DFT results

## Ta(CH$_3$O)(NH$_3$)* → Ta(CH$_3$OH)(NH$_2$)* on the N-terminated ε-TaN(10-11) surface
RPBE//rev-vdW-DF2 results
remark: this method puts whole depositions too far uphill
reaction energy relative to isolated adsorbed species, without coadsorbate interactions: 0.75 eV

## disordered RuO$_2$ layer on Ru(0001), with 3.8 OH per nm² (a model of ruthenium's native oxide), reaction O-H* + Hf(NMe2)4 → O-Hf(NMe2)3* + HNMe2 (Hf(NMe2)4 = tetrakis(dimethylamido)hafnium), 1.57 nm² of surface per supercell
RPBE//r2SCAN+rVV10 results
remark: not checked against measurements; its electronic state is in doubt; one patch of a glass that a learned potential made
E(adsorbed products) − E(separated reactants): -0.50 eV
reaction energy between isolated reactants and isolated products: -1.03 eV
E$_{des}$ of the gaseous product: -0.54 eV

## step in which adsorbed CCHCHC and adsorbed O react to give adsorbed CCHCC and adsorbed OH on Mo(110)
optB88-vdW//rev-vdW-DF2 results
remark: not checked against measurements
reaction energy relative to isolated adsorbed species, without coadsorbate interactions: 1.17 eV

## elementary step Al(CH$_3$)$_3$F* + RhF$_5$* → Al(CH$_3$)$_2$F* + Rh(CH$_3$)F$_5$* on Al/Rh-terminated RhAl(110)
optB88-vdW//rev-vdW-DF2 results
remark: this method puts whole depositions too far uphill
reaction energy relative to isolated adsorbed species, without coadsorbate interactions: 0.58 eV